Relaxed structures from a DFT study of these cases:
- solid Rh(C12H15Si)(cod) (C12H15Si has SMILES C[Si](C)(C)[c-]1ccc2ccccc21); molecular crystal, hypothetical packing copied from the Co analogue
- gaseous Rh(C12H15Si)(cod) (C12H15Si has SMILES C[Si](C)(C)[c-]1ccc2ccccc21); hypothetical packing copied from the Co analogue

They can include metastable forms, forms that only their symmetry keeps from distorting, and reference structures, such as a clean host or a free molecule. Many lattices were held, and may come from another functional.

The crystal (RhSiC20H27), relaxed in rev-vdW-DF2 with the lattice free:
{"group": "Pbca", "cell": {"a": 6.579, "b": 17.365, "c": 30.901}, "sites": [["C", "8c", 0.0027, 0.0944, 0.1761], ["C", "8c", 0.0261, 0.6909, 0.489], ["C", "8c", 0.029, 0.6027, 0.493], ["C", "8c", 0.0398, 0.5635, 0.449], ["C", "8c", 0.0598, 0.1746, 0.1778], ["C", "8c", 0.0722, 0.2183, 0.0525], ["C", "8c", 0.0975, 0.7196, 0.3444], ["C", "8c", 0.1051, 0.6334, 0.0447], ["C", "8c", 0.1231, 0.1241, 0.6398], ["C", "8c", 0.1303, 0.0376, 0.1942], ["C", "8c", 0.1349, 0.6387, 0.2165], ["C", "8c", 0.1351, 0.0388, 0.0742], ["C", "8c", 0.1467, 0.5505, 0.0599], ["C", "8c", 0.1835, 0.1475, 0.8895], ["C", "8c", 0.1887, 0.5897, 0.3471], ["C", "8c", 0.1913, 0.5603, 0.2144], ["C", "8c", 0.2148, 0.6385, 0.7924], ["C", "8c", 0.2386, 0.6912, 0.0687], ["C", "8c", 0.2436, 0.1661, 0.3559], ["C", "8c", 0.2442, 0.1956, 0.1981], ["H", "8c", 0.0073, 0.1545, 0.2675], ["H", "8c", 0.0262, 0.2234, 0.5623], ["H", "8c", 0.0331, 0.1723, 0.8823], ["H", "8c", 0.0479, 0.2173, 0.9824], ["H", "8c", 0.0485, 0.5382, 0.0881], ["H", "8c", 0.0563, 0.1474, 0.4496], ["H", "8c", 0.0874, 0.5232, 0.6926], ["H", "8c", 0.0918, 0.5172, 0.2291], ["H", "8c", 0.0961, 0.1811, 0.3695], ["H", "8c", 0.1024, 0.0611, 0.6405], ["H", "8c", 0.1028, 0.508, 0.0346], ["H", "8c", 0.1051, 0.6542, 0.7668], ["H", "8c", 0.1058, 0.082, 0.9892], ["H", "8c", 0.1142, 0.5097, 0.5965], ["H", "8c", 0.1293, 0.6388, 0.0094], ["H", "8c", 0.1385, 0.1654, 0.784], ["H", "8c", 0.1574, 0.73, 0.0907], ["H", "8c", 0.1608, 0.5852, 0.5128], ["H", "8c", 0.1644, 0.0844, 0.8915], ["H", "8c", 0.1793, 0.1399, 0.6074], ["H", "8c", 0.1816, 0.5322, 0.4425], ["H", "8c", 0.1837, 0.7124, 0.4893], ["H", "8c", 0.2093, 0.744, 0.6999], ["H", "8c", 0.2232, 0.0372, 0.3522], ["H", "8c", 0.2299, 0.1682, 0.9217], ["H", "8c", 0.2342, 0.5753, 0.7915], ["H", "8c", 0.2433, 0.1379, 0.6634], ["Rh", "8c", 0.0165, 0.1395, 0.1038], ["Si", "8c", 0.124, 0.6732, 0.8469]]}

A free molecule (20 C, 27 H, 1 Rh and 1 Si atoms), relaxed in rev-vdW-DF2:
49
pbc="F F F"
H -0.847 2.923 4.164
H 1.454 3.11 3.26
H -2.289 0.98 3.587
H 2.38 1.376 1.754
H -1.706 2.146 -2.903
H -0.863 3.345 -1.932
H -1.154 -1.675 -2.998
H -1.154 -0.214 -3.993
H -2.226 3.062 -0.05
H -3.413 2.781 -1.329
H -3.127 0.633 -2.931
H -3.414 -1.099 -2.84
H 3.788 -1.297 2.319
H 4.59 -2.429 1.201
H 3.176 -2.957 2.149
H 1.717 -3.847 -0.417
H 3.071 -3.314 -1.434
H 1.427 -2.71 -1.754
H 2.665 0.297 -1.501
H 4.221 -0.509 -1.2
H 3.6 0.68 -0.039
H 0.683 1.725 -1.178
H 0.713 -0.503 -2.101
H -3.247 1.055 0.723
H -3.397 -1.018 -0.484
H -2.315 -1.577 2.094
H -0.413 -2.88 0.692
C -0.466 2.139 3.506
C 0.844 2.245 2.991
C -1.274 1.056 3.191
C 1.367 1.273 2.15
C -1.332 2.349 -1.887
C -1.309 -0.584 -2.959
C -2.489 2.374 -0.871
C -2.746 -0.299 -2.484
C 3.612 -2.11 1.596
C 2.135 -2.982 -0.956
C 3.303 -0.136 -0.716
C -0.278 1.314 -1.508
C -0.263 -0.01 -2.025
C -2.743 1.015 -0.251
C -2.834 -0.21 -0.965
C -1.329 -1.188 1.842
C -0.315 -1.881 1.114
C -0.754 0.04 2.363
C 0.582 0.145 1.83
C 0.837 -1.024 0.982
Si 2.465 -1.545 0.213
Rh -0.932 -0.064 -0.01
